Calculated properties

Ca15Ti15Ru2O48 (P1) / DFT-r2SCAN / ΔEf -3.26 eV/atom
Zr4NbN5 (I4/mmm) / DFT-r2SCAN / ΔEf -1.77 eV/atom
MgB2C2 (Pnnm) / DFT-r2SCAN / ΔEf -0.22 eV/atom
In2HfO3 (Pnma) / r²SCAN+rVV10 / ΔEf -2.18 eV/atom
CuVO4 (Imma) / DFT-r2SCAN / ΔEf -1.64 eV/atom
Zr3Ga (Pmma) / DFT-r2SCAN / ΔEf -0.32 eV/atom
La4Co3Si3 (Amm2) / DFT-r2SCAN / ΔEf -0.53 eV/atom
NiGe2O6 (P42/mnm) / DFT-r2SCAN / ΔEf -1.46 eV/atom
AcBO3 (P21/m) / DFT-r2SCAN / ΔEf -3.35 eV/atom
RbCu2TaS4 (C2/m) / DFT-r2SCAN / ΔEf -0.93 eV/atom
Cu2Si7O15 (P21) / DFT-r2SCAN / ΔEf -2.67 eV/atom
CsOs16Si14Sb2 (Pmn21) / DFT-r2SCAN / ΔEf -0.21 eV/atom
SrCu16In8B7HSe31 (P1) / r²SCANh / ΔEf -0.41 eV/atom
SeO2 (Pbca) / r²SCAN+rVV10 / ΔEf -0.70 eV/atom [measured: SeO2 (P42/mbc): formation enthalpy = -226.4 kJ/mol (298 K, rotating-bomb calorimetry)]
Co10GeB3 (Fm-3m) / DFT-r2SCAN / ΔEf -0.08 eV/atom
SrRh3O6 (C2/m) / DFT-r2SCAN / ΔEf -1.42 eV/atom